Task: estimate the BEEF-vdW on rev-vdW-DF2 geometries result for an ordered monolayer of the carboxylic acid C13H26O2 (R-COOH → RCOO* + ½ H2, R = dodecyl) on bare Cu(100) (4.51 molecules per nm², 2 per cell) (remark: this kind of calculation missed its lab check; such changes were mostly too negative).
Answer: change in work function on coating -0.60 eV

Task: estimate the rev-vdW-DF2 result for an ordered monolayer of the alcohol C4H10O (R-OH → RO* + H*, R = butyl, H* on a surface anion) on clean (001) surface of monoclinic HfO2 (coverage 3.79 molecules nm⁻², 1 per surface cell) (remark: this kind of calculation missed its lab check; such changes were mostly too negative).
Answer: change in work function on coating (the step in the vacuum level, with no band bending) -1.48 eV

Task: estimate the optB88-vdW on rev-vdW-DF2 geometries result for an ordered monolayer of the sulfonic acid C4H10O3S (R-SO3H → RSO3* + ½ H2, R = butyl) on bare W(110) (4.04 molecules per nm², 2 per cell) (remark: this kind of calculation missed its lab check; such changes were mostly too negative; noisy by about 0.05 eV).
Answer: change in work function on coating -3.28 eV

Q: What does optB88-vdW on rev-vdW-DF2 geometries give for an ordered monolayer of the phosphonic acid C2H7O3P (R-PO(OH)2 → RPO3H* + H*, R = ethyl, H* on a surface anion) on bare α-Al2O3(0001) (5.11 molecules per nm², 1 per cell) (remark: this kind of calculation missed its lab check; such changes were mostly too negative; protons moved, so the layer isn't quite the equation's product; includes a rearrangement of the surface)?
A: The change in work function on coating (the step in the vacuum level, with no band bending) is -0.18 eV.

Task: estimate the rev-vdW-DF2 result for an ordered monolayer of the phosphonic acid C2H7O3P (R-PO(OH)2 → RPO3H* + ½ H2, R = ethyl) on bare (110)-oriented molybdenum surface (coverage 3.58 molecules nm⁻², 1 per surface cell) (remark: this kind of calculation missed its lab check; such changes were mostly too negative).
Answer: change in work function on coating -2.13 eV